Calculated properties

BEEF-vdW gives monoclinic P2S3 in P21/c, #14 (in the As2S3 lattice) (remark: doubtful: it relaxed to a cell whose proportions differ from the given one's by over 8%) a calculated lowest direct bandgap of 2.305 eV.
optB88-vdW gives trigonal SrGe2S3 in P-3m1, #164 a V/N of 23.1 A^3/atom.
DFT (LDA) predicts that tetragonal Ag2CdGeTe4 in I-42m, #121 has an E_f of 0.02 eV/atom.
BEEF-vdW gives tetragonal Li2MgZnSb2 in P-4m2, #115 an E_f of -0.44 eV/atom.
DFT-PBEsol gives rhombohedral Sc4In3N7 in R-3m, #166 a C13 of 99.76 GPa, a C33 of 388.8 GPa, a C44 of 114.6 GPa, a νH of 0.232, an isotropic aggregate VP of 7.686 km/s and a polycrystalline transverse sound velocity of 4.539 km/s.
SOGGA gives hexagonal NbPtGe in P63mc, #186 (in the ZrPtGe lattice) an average DOS within approximately ±0.2 eV of the Fermi level of 1.039 states/eV per atom.
DFT-HSE06 gives cubic V6IrGa in Pm-3, #200 a wavenumber of the lowest-lying optical phonon at the Brillouin zone centre (negative if imaginary) of 131.9 cm⁻¹.
DFT-r2SCAN gives In3AlN4 in P-43m (+1% biaxial strain in the (001) plane) a strain energy per atom of 1.406 meV atom⁻¹ and a mean in-plane stress σ∥ (positive = tensile) of 1.674 GPa.
PET-OMAD-S (machine-learned potential) gives monoclinic ordered NbGe0.75Sn0.25 in Pm, #6 (remark: without LO-TO splitting) a maximum zone-center phonon frequency (no LO-TO splitting) of 272 cm⁻¹.
optPBE-vdW predicts that monoclinic SrPb5S6 in C2/m, #12 has a V/N of 27.5 A^3/atom.
PET-OMAD-S (machine-learned potential) gives cubic Ca2Ir in Fm-3m, #225 an E_f of -0.13 eV/atom.
revTPSS predicts that B3P2Sb in P3m1 (+1.5% biaxial strain in the (0001) plane) has a strain energy per atom of 6.347 meV atom⁻¹ and a mean in-plane stress σ∥ (positive = tensile) of 4.874 GPa.
DFT-PBEsol predicts that triclinic LiSrCuCl3F3 in P1, #1 (remark: not the ground state) has a calculated band-gap energy of 0.00 eV.
DFT-PBEsol gives hexagonal ScCuIn in P63/mmc, #194 an ab-plane ρ × λ of 13.54 10⁻¹⁶ Ω m², a ρλ along the c-axis of 6.099 10⁻¹⁶ Ω m², a νH of 0.287, an isotropic aggregate VP of 4.687 km/s, a polycrystalline transverse sound velocity of 2.560 km/s and a Debye temperature from elastic constants of 323.4 K.
DFT-HSE06 predicts that monoclinic Tl2Cu6SeS3 in Cm, #8 has a calculated band-gap energy of 1.11 eV.
PET-MAD-S 1.6 (machine-learned potential) gives tetragonal BeZnSi2Sb4 in I-4, #82 a bulk modulus K of 59 GPa.
CAM-B3LYP gives rhombohedral La2ScInO6 in R-3, #148 a calculated lowest direct bandgap of 9.367 eV.
MACE-MPA-0 (machine-learned potential) gives Sr2MnO2F2 in I4/mmm (remark: not the ground state; doubtful: it relaxed to a cell whose proportions differ from the given one's by over 8%) a wavenumber of the lowest-lying optical phonon at the Brillouin zone centre (negative if imaginary) of 108.5 cm⁻¹.
DFT-r2SCAN predicts that monoclinic Zn2Y2Cu2As3P in Cm, #8 ((001)-plane biaxial strain: +1%) has a maximum distance from Y to its first-shell neighbors of 3.523 angstrom and a lattice strain perpendicular to the (001) planes of -1.017 %.
DFT-r2SCAN gives zinc-blende MgSe in F-43m, #216 (under biaxial strain of +3% in the (110) plane, other dimensions fixed) an average nearest-neighbor distance ⟨dNN⟩ of 2.614 angstrom, a shortest center-to-vertex distance in the Se coordination polyhedron of 2.614 angstrom and a maximum distance from Se to its first-shell neighbors of 2.633 angstrom.
PET-MAD-S 1.6 (machine-learned potential) predicts that tetragonal Mg2Cd3ZnS6 in P-4m2, #115 has a wavenumber of the lowest-lying optical phonon at the Brillouin zone centre (negative if imaginary) of 41.89 cm⁻¹, an average lattice thermal conductivity at 300 K of 9.607 W m-1 K-1, a lattice thermal conductivity perpendicular to the c axis at 300 K of 10.40 W m-1 K-1, a c-axis component of the lattice thermal conductivity tensor at 300 K of 8.013 W m-1 K-1 and an isotropic average of the lattice thermal conductivity tensor at 300 K in the absence of isotopic disorder of 9.954 W m-1 K-1.
EAM (force field) gives Co4Pt in Immm an arithmetic mean of the Voigt and Reuss shear moduli of 54.36 GPa, a Hill Young's modulus EH of 148.5 GPa, a νH of 0.366, an isotropic aggregate VP of 4.599 km/s, a polycrystalline transverse sound velocity of 2.114 km/s and a Debye temperature from elastic constants of 311.8 K.
optB88-vdW predicts that rhombohedral Ba2LaRuO6 in R-3, #148 (+1% strain applied along the [11-20] axis) (remark: not the ground state) has a net magnetic moment μ of 0.30 μB/atom.
DFT-PBEsol predicts that Ag2CuAsO4 in P1 has an E_f of -0.64 eV/atom.
rVV10 gives Hg2Ga2S3Te in P3m1 (at 1 GPa) a V/N of 26.5 A^3/atom.
DFT-r2SCAN predicts that hexagonal WNb5C6 in P-6m2, #187 has a V/N of 11.4 A^3/atom.
DFT-PBEsol gives CdLuNO in Pmma a hole conductivity effective mass (directional harmonic mean) of 0.672 mₑ, an arithmetic mean of the Voigt and Reuss shear moduli of 41.42 GPa, a Hill Young's modulus EH of 111.4 GPa, a νH of 0.345 and an isotropic aggregate VP of 4.468 km/s.
WC predicts that tetragonal Na2LiInI4 in I4/mmm, #139 has a wavenumber of the lowest-lying optical phonon at the Brillouin zone centre (negative if imaginary) of -90.75 cm⁻¹.
SevenNet-0+D3(BJ) (machine-learned potential) predicts that monoclinic GeZrSnO6 in Cm, #8 has an arithmetic mean of the Voigt and Reuss shear moduli of 48.83 GPa, a Hill Young's modulus EH of 131.3 GPa, a highest zone-center phonon frequency of the computed cell of 742.9 cm⁻¹, a νH of 0.344, an isotropic aggregate VP of 6.038 km/s and a polycrystalline transverse sound velocity of 2.941 km/s.
PET-OMat-S (machine-learned potential) predicts that orthorhombic VWRhPt in Pmmm, #47 (applied [100]–[001] shear of +1.5%) has a wavenumber of the lowest-lying optical phonon at the Brillouin zone centre (negative if imaginary) of 87.26 cm⁻¹.
DFT-r2SCAN gives monoclinic Ta2Nb4MoW5 in Cm, #8 an E_f of -0.05 eV/atom.
DFT-PBEsol predicts that monoclinic AcAlTe2 in P21/m, #11 has a V/N of 30.1 A^3/atom.